| Formula | Symmetry | Case | Method | Remark | Result |
|---|---|---|---|---|---|
| Hf<sub>2</sub>NbN<sub>3</sub> | I4/mmm | [001] axis strained uniaxially by +2.4% | MACE-MPA-0 (machine-learned potential) | - | energy relative to the unstrained cell 8.065 meV/atom; uniaxial stress, positive in tension 8.923 GPa |
| GeSSe | C2/m | - | r²SCAN+D3(BJ) | - | mean distance from the Ge site to its 6 nearest neighbours 2.478 Å |
| ScHfMo2Ga2 | Amm2 | +1.5% uniaxial strain along [010] | DFT (PBEsol) | - | longest distance from Mo to its first shell of neighbours 3.087 Å; mean transverse strain -0.437 % |
| Ge4SeSTe2 | P2/m | - | MACE-MPA-0 (machine-learned potential) | - | volume 24.1 Å³/atom |
| TiNi<sub>4</sub>Al | F-43m | - | MEAM (force field) | - | volume 12.3 Å³/atom |
| MgPb | R-3m | constrained to the InPb lattice | PET-OMat-S (machine-learned potential) | - | elastic constant C11 22.50 GPa; elastic constant C12 19.46 GPa; elastic constant C13 36.85 GPa; elastic constant C33 -10.55 GPa; elastic constant C44 3.71 GPa |
| TiTaCoAl | Pmmm | - | PW91 | - | density of states within about 0.2 eV of the Fermi level 1.043 states/eV per atom; mean Fermi velocity 3.398 10⁵ m/s |
| Mn<sub>2</sub>CuAgIn<sub>8</sub> | P422 | - | revTPSS | - | magnetic moment 0.01 μB/atom |
| Ga5P2As3 | R3m | - | DFT (PBEsol) | - | lattice constant a 3.939 Å; lattice constant c 48.24 Å; density 4.883 g/cm³; mean distance to the nearest neighbour 2.396 Å |
| CoPdCuIn | F-43m | at 4 GPa | DFT (PBEsol) | - | calculated band gap 0.00 eV |
| YAlBN3 | P3m1 | - | MACE-MPA-0 (machine-learned potential) | - | formation energy -0.72 eV/atom |
| Be<sub>2</sub>Zn<sub>3</sub>S<sub>3</sub>Se<sub>2</sub> | R3m | -2.25% (0001) biaxial strain | PET-OMAD-S (machine-learned potential) | - | volume 17.8 Å³/atom |
| Ge<sub>2</sub>ZrTiO<sub>6</sub> | Pmm2 | - | SevenNet-l3i5 (machine-learned potential) | without LO-TO splitting | highest zone-center phonon 861 cm-1 |
| Ge<sub>2</sub>Sc<sub>2</sub>Te<sub>5</sub> | P3m1 | - | vdW-DF-cx | - | formation energy -0.73 eV/atom |
| beta-GaS | P63/mmc | -1.5% biaxial strain in the (0001) plane | PBE+D3 | - | lowest optical phonon at the zone centre (negative if imaginary) 21.63 cm⁻¹ |
| Sc2RuAlO6 | I4/m | - | MACE-MPA-0 (machine-learned potential) | - | volume 10.3 Å³/atom |